Calculated properties

1. InCdTlBr<sub>6</sub> (P312), (11-20) slab, 7.0 Å slab: HSE06 γ<sub>surf</sub> 0.1 J/m^2
2. CaCsHF<sub>2</sub> (P4/mmm), Cs-site Ba (Ba<sub>Cs</sub>), substitution level 1/8: SevenNet-0 (machine-learned potential) substitution energy E<sub>sub</sub> -1.0 eV
3. Sr<sub>6</sub>N<sub>2</sub>BiSb (Fm-3m): SCAN ΔE<sub>f</sub> -1.1 eV per atom
4. Al<sub>4</sub>FeSc<sub>2</sub>Si<sub>2</sub> (I4/mmm), neutral Ar in an interstitial position (Ar<sub>i</sub>), pure-element reservoirs, 36-atom supercell: PBEsol (remark: doubtful: it relaxed to a cell whose proportions differ from the given one's by over 8%) E<sub>form</sub> 6.1 eV
5. AgPt<sub>2</sub>Mo (P4/mmm), (110) slab, 3.9 Å slab: r2SCAN+SOC (remark: doubtful) electronic DOS in a window of about ±0.2 eV centered on the Fermi energy 0.922 states/eV per atom
6. Ca<sub>5</sub>As<sub>4</sub>P<sub>4</sub> (C2/m), (010) slab, 18.1 Å slab: r2SCAN-L (remark: doubtful: it includes the strain energy of another functional's geometry) γ<sub>surf</sub> 0.6 J/m^2
7. MoSTe (Pmmn), free-standing 2D crystal, 1L nanosheet: HSE06+D3 EA 3.8 eV
8. PdNiK<sub>4</sub>Te<sub>4</sub> (C2/m): PBEsol (remark: doubtful) average electronic part of the relative permittivity 8.289, directionally averaged long-wavelength refractive index 2.879
9. HfSiC2 (Pmc21), (010) surface, 18.6 Å film: PBEsol VBM depth below vacuum 3.7 eV
10. TaS<sub>2</sub> (tantalum(IV) sulfide) (R-3m), Ta-site Mn (Mn<sub>Ta</sub>), substitution level 1/8: TM electronic DOS in a window of about ±0.4 eV centered on the Fermi energy 0.457 states/eV per atom, spin polarisation of the electronic states near the Fermi level 7.61 %, maximum atom-resolved spin moment 3.593 μB
11. RuV<sub>2</sub>Ti (F-43m), (110) slab, 8.5 Å slab: PBEsol work function 4.6 eV
12. Sn<sub>2</sub>CuAg<sub>5</sub> (Fmm2), neutral Cu vacancy defect (v<sub>Cu</sub>), 32-atom simulation cell: vdW-DF electronic DOS in a window of about ±0.4 eV centered on the Fermi energy 0.288 states/eV per atom
13. stannite SnHgCu<sub>2</sub>Se<sub>4</sub>, Sn-site Mg (Mg<sub>Sn</sub>), substitution level 1/4: r²SCAN a 5.818 Å, length of lattice vector c 11.57 Å, mean dopant–neighbour distance over the 4 closest atoms 2.547 Å, relative change in mean atomic volume -0.942 %
14. WMnGa<sub>2</sub>O<sub>8</sub> (Cmmm), (100) slab, 9.5 Å slab: HSE06 magnetic moment per atom 0.2 Bohr magnetons per atom
15. Cd<sub>2</sub>SrGe<sub>2</sub> (I4/mmm), neutral C in an interstitial position (C<sub>i</sub>), pure-element reservoirs, 25-atom supercell: OFR2 (remark: doubtful: it includes the strain energy of another functional's geometry) E<sub>form</sub> 2.6 eV
16. Al<sub>2</sub>RhNb (P4/mmm), (110) slab, 8.3 Å slab: r²SCAN mean distance to the closest neighbouring atom 2.587 Å, slab thickness d between the centres of the outermost atoms 6.329 Å, shortest interatomic distance d<sub>min</sub> 2.513 Å